DFT results

[r2SCAN+rVV10] (112̄0) SnGeSeTe surface (space group R3m), 6.3 Å film (remark: doubtful: it includes the strain energy of another functional's geometry): E_surf = 0.49 J/m²
[PBE] tetragonal WSi₂: DOS within ~0.2 eV of EF = 0.087 states/eV per atom
[r2SCAN] (111) CaF₂ surface (space group Fm3̄m), 15.7 Å film: E_surf = 0.49 J/m² [observed: surface energy 0.45 J/m² (single crystal, (111) face, low temperature, cleavage)]
[PBE] (010) Al₃PAsSb surface (space group Cm), 6.1 Å film: ionisation energy = 5.13 eV
[r2SCAN+SOC] (111) ThTl₃ surface (space group Pm3̄m), 8.2 Å film: DOS within ~0.2 eV of EF = 0.771 states/eV per atom
[r2SCAN] (110) rock-salt AlN surface, 10.0 Å film: electron affinity (EA) = 3.19 eV [observed: AlN (phase not stated): electron affinity 1.9 eV (clean surface, approximate)]
[MACE-MPA-0 (machine-learned potential)] Ga₃Al₃As₅Sb (space group P3m1): C44 = 25.30 GPa, Poisson's ratio (Voigt–Reuss–Hill average) = 0.303, Vickers hardness (empirical model) = 4.568 GPa
[r2SCAN] HfZrSnS6, sheet: ionisation energy = 6.98 eV